| compound | symmetry | system | method | remark | result | observed |
|---|---|---|---|---|---|---|
| isolated neutral Sc–Zr atom pair | - | lowest-energy state found, μ > 0 for Zr(δ+) polarity | scalar-relativistic r2SCAN | - | net electric dipole at a pair distance of 1.2 Å 0.42 D; net electric dipole at a pair distance of 1.3 Å -0.05 D; net electric dipole at a pair distance of 1.4 Å -0.38 D; net electric dipole at a pair distance of 1.5 Å -0.98 D; net electric dipole at a pair distance of 1.6 Å -1.13 D; net electric dipole at a pair distance of 1.8 Å -1.08 D | - |
| atomic F adsorbed on bare TiN(111), ending in Ti | - | coverage of 1.08 nm⁻² | vdW-DF2 | - | shortest F-Ti bond length between adsorbate and surface 2.19 Å | - |
| a-WO3 surface (4.1 OH nm⁻²) representing the native oxide of tungsten | - | tetrakis(tert-butoxo)hafnium adsorbed, supercell area of 1.46 nm² | r2SCAN+rVV10 | one patch of a glass that a learned potential made | closest O···H contact, O of the molecule to H of the surface 1.60 Å; adsorption-induced elongation of the molecule's longest-stretched Hf-O bond 5 %; q_Bader of the adsorbed molecule 0.11 e | - |
| alpha-aluminum oxide | R-3c, #167 | oxygen vacancy (V_O), charge -1, spin 1/2, about C1 symmetry, nucleus: O with 3 Al at 1.78 to 1.87 Å, 4.47 Å from the atom with the most spin | HSE06 | this charge is never the stable one | local p-channel spin population (PAW-sphere projection) 0.034 electrons | - |
| an isolated pair of neutral C and Hf atoms | - | lowest electronic state found, relative to the separate atoms | scalar-relativistic MP2 | not checked against measurements | pair interaction energy at an interatomic distance of 0.2 Å 6929.0 eV; pair interaction energy at an interatomic distance of 0.25 Å 4204.6 eV; pair interaction energy at an interatomic distance of 0.35 Å 1846.5 eV; pair interaction energy at an interatomic distance of 0.4 Å 1275.3 eV; pair interaction energy at an interatomic distance of 0.45 Å 902.3 eV; pair interaction energy at an interatomic distance of 0.5 Å 654.2 eV | - |
| m-hafnia | - | complex formed by a fluorine interstitial and a hydrogen interstitial (F_i–H_i), charge -1, spin 1/2, about C1 symmetry, nucleus: Hf with 7 O at 2.04 to 2.25 Å, 3.52 Å from the atom with the most spin | HSE06 | hardly checked against measurements for such a metal; this charge is never the stable one; the orbital term is left out, and may be large; the isotropic part lacks core polarization | principal component of A(¹⁷⁷Hf) with the smallest absolute value 11.3 MHz; ¹⁷⁷Hf HFC principal value Aii (second largest in magnitude) 12.3 MHz; ¹⁷⁷Hf HFC principal value Aii (greatest in magnitude) 12.6 MHz | - |
| HfCl4 on the clean Ta-terminated (0001) surface of θ-TaN | - | adsorbed without dissociation, 1.12/nm² | r2SCAN+rVV10 | partly dissociated, with a bond stretched by over 18%; the surface is metastable, as it has a lower form; at best metastable, as a reacted form is lower in r2SCAN+rVV10 | q_ads (Bader, net) -1.14 e; work function shift upon adsorption -0.29 eV | - |
| wurtzite AlN with Ca on 25% of the cation sites and Zr on 25% of the cation sites | - | stress-free, one quasi-random Al24Ca12Zr12N48 cell, single domain | LDA | not checked against measurements | second-order elastic constant C11 217 GPa; second-order elastic constant C12 133 GPa; second-order elastic constant C13 108 GPa; second-order elastic constant C33 127 GPa; second-order elastic constant C44 78 GPa | - |
| interstitial carbon at an asymmetric 70° grain boundary in hexagonal close-packed ruthenium, boundary planes (10 -6 -4 1)/(8 -6 -2 -9) | - | MLIP stability rank 79/94 (rank 1 most stable), solute coverage 0.99 atoms/nm² | r2SCAN + Landauer transport | this method missed its lab check on pure metals' clean boundaries | solute contribution to the specific grain boundary resistance 0.049 fΩ m²; AR 0.809 fΩ m²; mean electron reflectance with the (10 -6 -4 1) grain as the incident side 53.3 %; mean electron reflectance with the (8 -6 -2 -9) grain as the incident side 58.9 %; Landauer conductance per unit cross-sectional area 0.6933 ×10¹⁵ S/m² | - |
| gaseous CH2=CMeCOOMe⁻ | - | doublet, anion of: methyl methacrylate | ωB97X-D3(BJ) | the ion is at best metastable | minimum Hirshfeld charge on a single CH3 group -0.07 e; highest sum of Hirshfeld atomic charges within one CH3 group 0.02 e; least positive Hirshfeld charge at a single O center -0.40 e; most positive Hirshfeld charge on a single O atom -0.18 e; lowest Hirshfeld charge on any C atom not bonded to H -0.17 e; maximum Hirshfeld charge q of an individual C atom lacking a bond to H 0.07 e | - |
| Si(100)-p(2×2) (clean, buckled dimers) | - | surface Si atom (bonded to 3 Si, and to O of the adsorbate; 0.4 Å below the adsorbate-free surface's top heavy atom) beside reacted Mo(CO)6 (split into C5MoO5 (on Si) and CO (on Si)), surface coverage 0.85 nm⁻² | PBEsol ΔSCF on r2SCAN+rVV10 geometries | its lab check passed, but had no case like this; other products may be lower | Si 2p3/2 binding energy (referenced to the vacuum level of the adsorbate-free surface, calibrated to one measured line) 105.24 eV; Si 2p3/2 relative binding energy (substrate line set to zero) 0.90 eV | - |
| indium gallium zinc oxide | R3m, #160 | lithium interstitial (Li_i) | DD-RSH-CAM + a hydrogenic model with r2SCAN's band mass | a lower state may be missing; the host's gap may be too wide; this method missed its lab check | (+/0) thermodynamic transition level above the valence band edge 4.44 eV; (+/0) thermodynamic transition level below the conduction band edge 0.03 eV | - |
| 4H-silicon carbide | - | scandium at the carbon position (Sc_C), Wyckoff 2b site, 4-fold coordinated by Si, mean neighbour distance 1.88 Å | HSE06 | less sure for a partly filled d or f shell; a lower state may be missing; a charge may not be stable; the host's gap may be too narrow; not checked against measurements | (+/0) thermodynamic transition level above the valence band edge 2.75 eV; (+/0) thermodynamic transition level below the conduction band edge 0.39 eV; (0/−) thermodynamic transition level above the valence band edge 2.94 eV; (0/−) thermodynamic transition level below the conduction band edge 0.20 eV | SiC (6H, P63mc): defect level above the valence band = 0.24 eV (for Sc, acceptor), defect level above the valence band = 0.55 eV (for Sc, acceptor, thermal ionisation energy, one of two values, Hall or admittance spectroscopy) |
| amorphous In-Ga-Zn oxide (In:Ga:Zn = 2:1:1) | - | O atom (bonded to 2 In and 2 Zn; 3.90 Å from the defect) at an O vacancy holding two H (charge 0; as two H on metals; the missing O was bonded to 1 In, 1 Ga and 1 Zn; nearest metals Zn at 1.5 Å, Ga at 2.0 Å, In at 2.2 Å, Ga at 2.8 Å and Zn at 3.7 Å) | r2SCAN | not checked against measurements; a learned potential made the glass; with the core hole its sign may differ | initial-state ΔBE(O 1s) vs. the O mean in the defect-free film 0.01 eV; ΔEB(O 1s, initial state) with respect to the same site in the defect-free cell -0.01 eV | - |
| cyclo[C(CH2CH3)(SiH2)CHCHCHCH] adsorbate on the Si-terminated (111) surface of NiSi2 | - | - | RPBE//rev-vdW-DF2 | the same calculation in rev-vdW-DF2 missed its lab check | formation energy relative to CH4(g), SiH4(g) and H2(g) 8.34 eV | - |
| Pca2₁ Hf0.5Zr0.5O2 with La on 6.25% and Ta on 6.25% of the cation sites | - | (001) film, εxx = εyy = -2%, single SQS cell (Hf14Zr14La2Ta2O64) | r2SCAN | not checked against measurements | εr^S (static, mean) 23.9; εzz^S (static, z along the film normal) 25.8; mean electronic dielectric constant 4.92; ε11^S (static, a = long axis) 20.6; static dielectric constant along b at fixed strain 25.3; polar-axis (c) static dielectric constant, strain-clamped 25.8 | - |
| gaseous InI2⁺ | - | singlet, cation of: indium diiodide | ωB97X-D3(BJ) | - | zero point energy (ZPE) 0.039 eV | - |
| alpha-quartz silica | P3_221, #154 | copper interstitial (Cu_i), ground-state configuration in each charge state | r2SCAN | not checked against measurements | Ω_rel for q = +1 with EF at the valence-band maximum 8.3 Å^3; Ω_rel for q = +1 with EF at the conduction-band minimum 23.2 Å^3; biaxial strain coefficient of the formation energy ((001) plane, tensile strain positive) in charge state +1, Fermi energy at the valence-band maximum -41 meV/%; strain derivative of the defect formation energy for uniaxial stress along [100] (tensile strain positive), charge state +1, EF at the VBM, minimum over defect orientations -25 meV/%; max. dE_f/dε over orientations (uniaxial stress ∥ [100], tensile ε > 0, q = +1, EF = E_VBM) -2 meV/% | - |
| H interstitial in amorphous In-Ga-O (In:Ga = 2:1) | - | 180-atom cell, configuration 4 | HISS + transition-state theory with r2SCAN prefactors | a learned potential made the glass; the activation energy is too high, to judge by measurements | log10 diffusion coefficient (cm²/s) of the defect with charge +1 at T = 100 °C -18.0; log10 diffusion coefficient (cm²/s) of the defect with charge +1 at T = 200 °C -14.5; log10 diffusion coefficient (cm²/s) of the defect with charge +1 at T = 300 °C -12.3; log10 diffusion coefficient (cm²/s) of the defect with charge +1 at T = 400 °C -10.7 | - |
| restructured bare (010) surface of β-Ga2O3 following adsorption of 10.2 hydrogen atoms per square nanometer | - | cell area 1.37 nm² | RPBE//r2SCAN+rVV10 | a rebuilt layer, which a real surface needn't reach | modification-induced vacuum level shift, measured against the potential deep inside the slab -1.47 eV | - |
| aqueous cleavage of the B-O bond of B(OH)2-OSi(OH)3 (a cluster model of borosilicate glass) by HF with H3PO4 | - | associative route in 1 M pre-associated etchant with 3 extra explicit solvent waters | r2SCAN-D4/SMD//B3LYP-D4 | this method missed its lab check | Gibbs free energy of the product complex relative to the separated reactants at 25 °C 8.7 kJ/mol | - |
| a 4-atom In cluster on bare MgO(100) | - | unreacted with the surface | rev-vdW-DF2 | the same calculation in r2SCAN+rVV10 missed its lab check | energy of the heaped or upright form less the flat-lying form 0.92 eV | - |
| extrinsic stacking fault on (1 1 1) with displacement vector 1/6[1 1 -2] on each of two planes in fcc Rh | - | - | r2SCAN | - | interface excess volume per area 0.01 Å; minimum Rh–Rh separation 2.68 Å | - |
| surface-bound SiF4 on silicon-terminated NbSi2(10-12) | - | - | rev-vdW-DF2 | - | vibrational zero-point energy change accompanying adsorption 0.02 eV; total net Bader charge summed over the adsorbate atoms -0.06 e; ΔΦ upon adsorption (1 adsorbate per 1.53 nm²) -0.03 eV; maximum harmonic vibrational wavenumber of the adsorbate 982 1/cm | - |